Formula	Space group	System	Functional	Length of lattice vector a [Å]	b [Å]	c [Å]	Average distance from the impurity site to the 5 nearest atoms [Å]	Relative change in volume per atom [%]
In5Se6	C2/m	Cl substituting for Se (site 2 of 2), 16.7% Cl	r2SCAN meta-GGA	6.897	11.99	7.903	3.036	10.49